Calculated properties

Calculations on YAlSi2 (P-3m1) with vdW-DF2 (remark: doubtful: it includes the strain energy of another functional's geometry) yield a ΔEf of -0.32 eV atom⁻¹.

With HSE, we obtain for AgHg2AlTe4 (I-42m) a ΔEf of -0.39 eV atom⁻¹.

With MACE-MPA-0 (machine-learned potential), we obtain for BaHfP2O8 (C2/m) a ΔEf of -3.07 eV atom⁻¹.

With WC, we obtain for In4SbP3 (P-43m) (remark: doubtful: it includes the strain energy of another functional's geometry) a ΔEf of -0.14 eV atom⁻¹.

With HSE, we obtain for Pb2CN2Br2 (C2/m) a ΔEf of -0.42 eV atom⁻¹.

With r2SCAN+D3(BJ)-ATM, we obtain for HfVO4 (P2/c) (remark: doubtful: it includes the strain energy of another functional's geometry) a ΔEf of -3.22 eV atom⁻¹.

Calculations on BaRuIrAs2 (I-4m2) with PET-MAD-S 1.6 (machine-learned potential) yield a ΔEf of -0.83 eV atom⁻¹.

Measurements on Hf2Si (I4/mcm) find a formation enthalpy of -190 kJ/mol (298 K). With TM, we obtain for Hf2Si (P-62m) a ΔEf of -0.78 eV atom⁻¹.